PBE gives neutral V_O (3-fold site) in a sheet of PdSeO₃ (20-atom cell, from the pure elements) an E_form of 2.04 eV. PBEsol gives a neutral H interstitial in GeSi2 in Imm2 (30-atom cell, Si-rich) an E_form of 1.41 eV. PBE predicts that a neutral Sb vacancy in marcasite-type RuSb2 in Pnnm (24-atom cell, Sb-rich) has an E_form of 3.01 eV. AM05 predicts that neutral V_Mo in MoP (molybdenum phosphide) in P3m1, trigonal (under +1.2% of biaxial strain in the (0001) plane, 36-atom cell, P-rich) (remark: doubtful: it includes the strain energy of another functional's geometry) has an E_form of 1.10 eV. r2SCAN gives a neutral Zn vacancy (site 1 of 2) in BeZn2S3 in P3m1 (24-atom cell, from the pure elements) an E_form of 4.35 eV. PBEsol predicts that a neutral Zn vacancy in CdZnTe2 in P3m1 (36-atom cell, from the pure elements) has an E_form of 2.12 eV. PBE gives neutral V_Si (next to 3 Mo, 5 Si and 2 W) in W₂MoSi₆ (tungsten molybdenum silicide) in Fmmm, orthorhombic (27-atom cell, from the pure elements) an E_form of 2.65 eV. PBEsol gives a neutral Ga interstitial in LaPd2Ga3 in P6/mmm (36-atom cell, from the pure elements) an E_form of 1.32 eV. PET-MAD-S 1.6 (machine-learned potential) gives a neutral Pt interstitial in Pt2Si3 in P63/mmc (30-atom cell, Pt-rich) an E_form of 0.47 eV. PBE predicts that neutral In_Al (site 2 of 3) in In₂GaAl₃N₆ (indium gallium aluminum nitride) in P3m1, trigonal (36-atom cell, from the pure elements) has an E_form of 2.76 eV. PET-OMat-S (machine-learned potential) gives neutral V_Re in ZrReSi (zirconium rhenium silicide) in P31m, trigonal (27-atom cell, from the pure elements) an E_form of 1.95 eV. LDA predicts that neutral V_S in Mo₂SSe₃ in P3m1, trigonal (24-atom cell, from the pure elements) (remark: doubtful: it includes the strain energy of another functional's geometry) has an E_form of 3.87 eV. PET-OMat-S (machine-learned potential) predicts that neutral V_Sb (site 1 of 2) in Ga₃AsSb₂ in P3m1, trigonal (24-atom cell, from the pure elements) has an E_form of 2.42 eV. PBE predicts that neutral V_Si (site 4 of 5) in GeSi₅N₈ in Pm, monoclinic (28-atom cell, from the pure elements) has an E_form of 11.09 eV. r2SCAN predicts that neutral V_Nb in WC-type NbN (36-atom cell, Nb-rich) has an E_form of 3.77 eV. PBE predicts that a neutral Se vacancy in KPt2Se3 in R-3m (24-atom cell, from the pure elements) has an E_form of 2.58 eV. PBEsol predicts that a neutral Pd vacancy in Mn2IrPd in C2/m (32-atom cell, from the pure elements) has an E_form of 2.24 eV. vdW-DF gives neutral V_Sn (site 3 of 3) in Sn₃Si₇ (tin silicide) in Cm, monoclinic (30-atom cell, Sn-rich) (remark: doubtful: it includes the strain energy of another functional's geometry) an E_form of 1.38 eV. r²SCAN+D3(BJ) gives neutral V_Ge (next to 5 Ge and 5 Ta) in Ta₃Ge₅Si in C2, monoclinic (27-atom cell, from the pure elements) (remark: doubtful: it includes the strain energy of another functional's geometry) an E_form of 1.49 eV. PET-OMAD-S (machine-learned potential) predicts that a neutral Hf vacancy in HfZrTiN3 in Imm2 (30-atom cell, from the pure elements) has an E_form of 3.16 eV. PBE predicts that neutral Al_Fe in intermetallic FeAl in Pm-3m, cubic (32-atom cell, Fe-rich) has an E_form of 1.25 eV. LDA predicts that neutral V_P (next to 4 Al) in GaAlP₂ (gallium aluminum phosphide) in P-4m2, tetragonal (32-atom cell, from the pure elements) has an E_form of 4.09 eV. PBEsol predicts that neutral V_In (next to 1 As and 3 Sb) in In₄BAs₂Sb₃ in Cm, monoclinic (30-atom cell, from the pure elements) has an E_form of 1.10 eV. LDA gives neutral V_Pt (site 3 of 3) in Pt₃S₂Se₄ in P3m1, trigonal (36-atom cell, from the pure elements) (remark: doubtful: it includes the strain energy of another functional's geometry) an E_form of 3.50 eV. PBE gives neutral V_P (next to 4 In) in In₂AlP₃ (indium aluminum phosphide) in P3m1, trigonal (24-atom cell, from the pure elements) (remark: doubtful) an E_form of 2.35 eV. revPBE gives neutral V_Au in yuanjiangite (AuSn) (32-atom cell, Au-rich) an E_form of 0.59 eV. PBE predicts that a neutral Si-on-Co antisite (site 2 of 2) in TiVCo2Si2 in Pmn21 (24-atom cell, from the pure elements) has an E_form of 0.76 eV. PBE predicts that neutral V_Hf in rock salt HfC (32-atom cell, C-rich) (remark: doubtful: it includes the strain energy of another functional's geometry) has an E_form of 6.98 eV. SevenNet-l3i5 (machine-learned potential) predicts that a neutral Hg-on-Cd antisite (site 1 of 2) in Cd2HgZnTe4 in I-4 (40-atom cell, from the pure elements) has an E_form of 0.60 eV. PBE gives neutral Ag_Sb (site 2 of 3) in La₂AgCuSb₄ (lanthanum silver copper antimonide) in P-4m2, tetragonal (32-atom cell, from the pure elements) an E_form of 0.73 eV. MACE-MPA-0 (machine-learned potential) predicts that a neutral Zr vacancy in HfZrO4 in Cmmm (24-atom cell, from the pure elements) has an E_form of 15.86 eV. PBE gives a neutral Al vacancy (site 1 of 5) in TaWAl10 in P312 (36-atom cell, from the pure elements) an E_form of 2.14 eV.